Simulation summary

When a shorted capacitor of polar (Pca21) Hf0.5Zr0.5O2 (001) between Si-ended CoSi2(001) electrodes (8 cation planes thick, ordered alloy, fluorite-type CoSi2 strained to fit the film, abrupt single-domain model, polarization counted from cubic fluorite, with 1/2 O removed for each outermost cation at its top interface, polarized toward the top interface) is calculated with PBEsol on r²SCAN+rVV10 geometries (remark: not checked against measurements; the electrode is strained by up to 5.1%; includes any change in the interface's reconstruction), the energy change from the stoichiometric interface (relative to O2 at 0 K, uncorrected) is 4.51 eV per O removed.